Calculations on C2Cl4N3P (space group Cmcm) (+1.5% biaxial strain in the (010) plane) with r2SCAN+D3(BJ) yield a volume of 20 Å³/atom.
With HSE06, we obtain for Mg2AsP7 (space group P1) a volume of 20 Å³/atom.
With PBEsol, we obtain for Lu2Zn3Si (space group Fmmm, No. 69) a volume of 18 Å³/atom.
With PBEsol, we obtain for SrAlGeH (space group P3m1, No. 156) (+2% equibiaxial strain in (10-10)) a volume of 19 Å³/atom.